Simulation summary

| Compound | Case | Method | Remark | Result |
|---|---|---|---|---|
| SiH3SiH2 adsorbed on Rh(211) precovered with 5.6 Cl per nm² | 1.07 nm² cell | rev-vdW-DF2 | a bond is so stretched that an adsorbate may be little more than its pieces; an adsorbed state may be short-lived | shortest bond from adsorbate Si to surface Rh 2.33 Å; shortest bond from adsorbate H to surface Rh 1.66 Å; longest Si-H bond length within the adsorbate 1.78 Å; Si-Si bond length within the adsorbate 2.42 Å |
| SiH<sub>2</sub>I/RhSi(011) (MnP-type, b < a < c setting, Si-terminated) with 10.1 F/nm² preadsorbed | periodic surface cell of 1.58 square nanometres | rev-vdW-DF2 | the surface itself rearranges; the layer rearranges into a lower form than its reference; the layer has a lower arrangement that the search missed; may include a further rebuilding of the surface | shortest bond from adsorbate Si to surface Rh 2.30 Å; shortest bond from adsorbate H to surface Rh 1.68 Å; longest Si-H bond length within the adsorbate 1.75 Å; Si-I bond length within the adsorbate 2.44 Å |